Simulation summary

We ran optB88-vdW on a Hf_Ti center (site 4 of 5) in Ti5GeSi2 in Ama2 (1 out of 20) and found that its density of electronic states g(E) within roughly 0.4 eV on either side of the Fermi level is 0.713 states/eV per atom. When UPAs in P4/nmm is calculated with PBEsol, the net spin moment is 0.41 μ_B/atom. We ran r2SCAN on a Se_Te center (8-fold site) in Y7Au2Te2 in Imm2 (1 out of 6) and found that its density of electronic states g(E) within roughly 0.4 eV on either side of the Fermi level is 0.839 states/eV per atom. We ran r2SCAN on a La_Ga^0 center (4-fold site) in La2Pt4Ga3Si in P-4m2 (30-atom host supercell) and found that its density of electronic states g(E) within roughly 0.4 eV on either side of the Fermi level is 0.529 states/eV per atom. We ran rVV10 on a V_Se^0 center (next to 3 Sn) in TaSn3S4Se4 in P2/m (24-atom host supercell) and found that its density of electronic states g(E) within roughly 0.4 eV on either side of the Fermi level is 0.328 states/eV per atom. When Pb substituting for Hg (site 2 of 4) in Hg4BiS2Cl5 in P21 (1 in 8) is calculated with r2SCAN (remark: doubtful), the ΔE_sub is -0.77 eV. When a CdZn2SeTe2(100) slab in I-4m2 (4.3 Å thick film) is calculated with HSE06, the calculated Eg is 2.62 eV. We ran r2SCAN on Cu3Al in P6_3/mmc and found that its formation enthalpy is -0.20 eV atom⁻¹. Experiment gives Cu3Al (phase not stated) a formation enthalpy of -0.182 eV/atom (298 K). We ran r²SCAN+SOC on B substituting for C (site 1 of 2) in GeSi11C2 in Cm (1 in 6) and found that its density of electronic states g(E) within roughly 0.4 eV on either side of the Fermi level is 0.090 states/eV per atom. When Hf2Au3Cu in P4mm is calculated with PBEsol (remark: without LO-TO splitting), the top zone-centre optical mode is 172 cm⁻¹. We ran r2SCAN on Zn6S5Te in C2 and found that its calculated Eg is 2.18 eV. We ran PET-OMat-S (machine-learned potential) on Pt2NiIn4 in R-3m (remark: without LO-TO splitting) and found that its top zone-centre optical mode is 211 cm⁻¹.